DFT results

| Crystal | Space group | Case | Functional | Remark | Result |
|---|---|---|---|---|---|
| monoclinic gallium oxide | - | substitutional magnesium on the gallium site paired with substitutional tin on the gallium site, charge +1, spin 1/2, on the Ga site with 6 O at a mean 2.00 Å and the Ga site with 6 O at a mean 2.00 Å, about C1 symmetry, nucleus: Ga with 6 O at 1.93 to 2.09 Å, 2.09 Å from the atom with the most spin | PBEsol on HSE06 geometries | - | quadrupole coupling eQVzz/h of ⁶⁹Ga 13.0 MHz; net spin on the atom (in its Voronoi cell) -0.005 electrons |
| wurtzite GaN | P63mc | Fe on Ga's site next to Sn on Ga's site, charge +1, spin 5/2, about Cs symmetry, nucleus: Ga with 4 N at 1.92 to 1.97 Å, 3.23 Å from the atom with the most spin, mean of 2 alike | DD-PBE0 on HSE06 geometries | the sign means little, as η is near 1 | quadrupole coupling eQVzz/h of ⁶⁹Ga 9.92 MHz |